First-principles data

crystal, symmetry, theory, result
Fe4Pd5Pt4, I4/m, r2SCAN, Bader volume averaged over Fe sites 10.1 Å^3; Bader volume averaged over Pd sites 15.3 Å^3; Bader volume averaged over Pt sites 17.6 Å^3
Rb5AuO2, Cmcm, r2SCAN+rVV10, Bader volume averaged over Rb sites 29.9 Å^3; Bader volume averaged over Au sites 49.5 Å^3; Bader volume averaged over O sites 21.7 Å^3
Li₃Mg₅GeBi₃, R3m, r2SCAN+rVV10, Bader volume averaged over Li sites 4.1 Å^3; Bader volume averaged over Mg sites 8.1 Å^3; Bader volume averaged over Ge sites 55.0 Å^3; Bader volume averaged over Bi sites 62.0 Å^3
Zr₆PtSn₂, P-62m, r2SCAN, Bader volume averaged over Zr sites 18.2 Å^3; Bader volume averaged over Pt sites 28.7 Å^3; Bader volume averaged over Sn sites 30.7 Å^3
Ta₂CoP, Amm2, r2SCAN, Bader volume averaged over Ta sites 14.1 Å^3; Bader volume averaged over Co sites 12.7 Å^3; Bader volume averaged over P sites 16.0 Å^3
Na₅ReO₆, C2/m, r2SCAN, Bader volume averaged over Na sites 7.9 Å^3; Bader volume averaged over Re sites 8.7 Å^3; Bader volume averaged over O sites 15.6 Å^3
Mg2Ni2Ge3, C2/m, r2SCAN, Bader volume averaged over Mg sites 6.3 Å^3; Bader volume averaged over Ni sites 17.1 Å^3; Bader volume averaged over Ge sites 20.3 Å^3
Ca₃MgI₂Br₆, C2/m, r2SCAN+rVV10, Bader volume averaged over Ca sites 14.0 Å^3; Bader volume averaged over Mg sites 6.2 Å^3; Bader volume averaged over I sites 50.6 Å^3; Bader volume averaged over Br sites 40.4 Å^3
Ba₅SrMg₆, Immm, r2SCAN, Bader volume averaged over Ba sites 36.5 Å^3; Bader volume averaged over Sr sites 26.8 Å^3; Bader volume averaged over Mg sites 47.3 Å^3
MnNi₃Pt₁₂, P4/mmm, r2SCAN, Bader volume averaged over Mn sites 9.4 Å^3; Bader volume averaged over Ni sites 9.9 Å^3; Bader volume averaged over Pt sites 16.0 Å^3
Ag₂Au₄Sn₃, C2/m, r2SCAN, Bader volume averaged over Ag sites 17.7 Å^3; Bader volume averaged over Au sites 23.9 Å^3; Bader volume averaged over Sn sites 23.2 Å^3
MgIrCuGa, F-43m, r2SCAN, Bader volume averaged over Mg sites 4.9 Å^3; Bader volume averaged over Ir sites 24.4 Å^3; Bader volume averaged over Cu sites 13.9 Å^3; Bader volume averaged over Ga sites 12.8 Å^3
InPuF₆, Fm-3m, r2SCAN+U, Bader volume averaged over In sites 11.2 Å^3; Bader volume averaged over Pu sites 19.6 Å^3; Bader volume averaged over F sites 17.6 Å^3
Y2MgPt3Ga4, P-4m2, r2SCAN, Bader volume averaged over Y sites 16.0 Å^3; Bader volume averaged over Mg sites 6.0 Å^3; Bader volume averaged over Pt sites 27.0 Å^3; Bader volume averaged over Ga sites 17.1 Å^3
NaYbF4, P1, r2SCAN, Bader volume averaged over Na sites 8.1 Å^3; Bader volume averaged over Yb sites 11.2 Å^3; Bader volume averaged over F sites 12.7 Å^3
Sc₅GaSb₃, Pnma, r2SCAN, Bader volume averaged over Sc sites 12.7 Å^3; Bader volume averaged over Ga sites 29.4 Å^3; Bader volume averaged over Sb sites 37.7 Å^3
C₆H₄AgNO₂, P2₁/c, r2SCAN+rVV10, Bader volume averaged over Ag sites 19.9 Å^3; Bader volume averaged over C sites 8.8 Å^3; Bader volume averaged over O sites 15.2 Å^3; Bader volume averaged over N sites 12.2 Å^3; Bader volume averaged over H sites 5.5 Å^3
TiCrAl, Amm2, r2SCAN, Bader volume averaged over Ti sites 12.8 Å^3; Bader volume averaged over Cr sites 17.6 Å^3; Bader volume averaged over Al sites 16.4 Å^3
PtAuZn₄, C2/m, r2SCAN, Bader volume averaged over Pt sites 23.7 Å^3; Bader volume averaged over Au sites 24.2 Å^3; Bader volume averaged over Zn sites 14.1 Å^3
Pt2Te3, R-3c, r2SCAN+rVV10, Bader volume averaged over Pt sites 21.6 Å^3; Bader volume averaged over Te sites 26.8 Å^3
CsRbVS₃, C2/m, r2SCAN+rVV10, Bader volume averaged over Cs sites 38.5 Å^3; Bader volume averaged over Rb sites 28.4 Å^3; Bader volume averaged over V sites 10.4 Å^3; Bader volume averaged over S sites 36.0 Å^3
KCuCdS₂, P2/c, r2SCAN+rVV10, Bader volume averaged over K sites 21.4 Å^3; Bader volume averaged over Cu sites 17.9 Å^3; Bader volume averaged over Cd sites 18.6 Å^3; Bader volume averaged over S sites 31.3 Å^3
BaScMg₄, F-43m, r2SCAN, Bader volume averaged over Ba sites 31.0 Å^3; Bader volume averaged over Sc sites 24.6 Å^3; Bader volume averaged over Mg sites 28.1 Å^3
ScRu₂Ge, P4/mmm, r2SCAN, Bader volume averaged over Sc sites 9.1 Å^3; Bader volume averaged over Ru sites 17.5 Å^3; Bader volume averaged over Ge sites 14.2 Å^3
Pb₂Cu₇(AsO₄)₆, P-1, r2SCAN+U, Bader volume averaged over Pb sites 21.0 Å^3; Bader volume averaged over Cu sites 10.1 Å^3; Bader volume averaged over As sites 7.4 Å^3; Bader volume averaged over O sites 13.7 Å^3
CsOH·3H₂O, P2₁/c, r2SCAN+rVV10, Bader volume averaged over Cs sites 36.9 Å^3; Bader volume averaged over O sites 18.3 Å^3; Bader volume averaged over H sites 1.6 Å^3
TiAuZn, P-6m2, r2SCAN, Bader volume averaged over Ti sites 11.3 Å^3; Bader volume averaged over Au sites 22.5 Å^3; Bader volume averaged over Zn sites 14.6 Å^3
ZrSiO4, I41/amd, r2SCAN, Bader volume averaged over Zr sites 9.6 Å^3; Bader volume averaged over Si sites 2.8 Å^3; Bader volume averaged over O sites 13.3 Å^3
YAu₃Al₃, P2₁/m, r2SCAN, Bader volume averaged over Y sites 15.3 Å^3; Bader volume averaged over Au sites 30.0 Å^3; Bader volume averaged over Al sites 8.6 Å^3
EuZrSe₃, Pnma, r2SCAN, Bader volume averaged over Eu sites 20.5 Å^3; Bader volume averaged over Zr sites 13.5 Å^3; Bader volume averaged over Se sites 30.9 Å^3
Fe₄Ni₁₅As, P4/mmm, r2SCAN, Bader volume averaged over Fe sites 10.1 Å^3; Bader volume averaged over Ni sites 11.0 Å^3; Bader volume averaged over As sites 14.2 Å^3
Gd2O2(SeO4), I-42m, r2SCAN, Bader volume averaged over Gd sites 15.3 Å^3; Bader volume averaged over Se sites 7.8 Å^3; Bader volume averaged over O sites 14.6 Å^3